First-principles data

| Crystal | Space group | System | Method | Result |
|---|---|---|---|---|
| Rb₂KAu₇ | P-3m1, trigonal | - | DFT-r2SCAN | cell volume per atom 26 Å3/atom |
| La₂PdPtGe₅As | P4mm, tetragonal | - | DFT-r2SCAN | cell volume per atom 20 Å3/atom |
| TlAgI₂ | I4/mcm, tetragonal | - | HSE06+D3 | E_form -0.5 eV/atom |
| SrCaO2 | Fd-3m | - | r²SCAN+rVV10 | calculated energy band gap 3.8 eV |
| MgPdF₆ | P-1, triclinic | - | r²SCAN+rVV10 | bulk modulus B 36 GPa |
| MnNi₂Cu | P4/mmm, tetragonal | - | DFT-r2SCAN | net magnetic moment μ 1.2 Bohr magnetons per atom |
| CsAuS₂ | P4/mbm, tetragonal | - | DFT-HSE06 | calculated energy band gap 2.0 eV |
| W2FeCoP2 | Pmc21 | - | DFT-PBE | E_form -0.5 eV/atom |
| LiNiIrO₄ | Imma, orthorhombic | - | r²SCAN+U | E_form -1.3 eV/atom |
| Ca₂LaPTe₂ | P-3m1, trigonal | - | r²SCAN+rVV10 | crystallographic density D_x 4.59 g/cm^3; signed distance to the hull of all other phases (positive above) 47 meV/atom; cohesive energy 4.71 eV/atom |
| TiMnCoSn | R-3m | double counting: fixed, kelvin: 600 | PBEsol+DMFT at 600 K with a fixed double counting, paramagnetic | energy gap from paramagnetic DMFT 0.0 eV; DMFT mass enhancement 1.5; DMFT Sommerfeld coefficient per mole of formula units 4.0 mJ/(mol K²); largest long-lived local moment along one axis in paramagnetic DMFT 0.3 μ_B; highest DMFT-calculated instantaneous local moment along the quantization axis 1.92 μ_B |
| PdSeO3 | P21/m | - | DFT-PBE | E_form -0.6 eV/atom |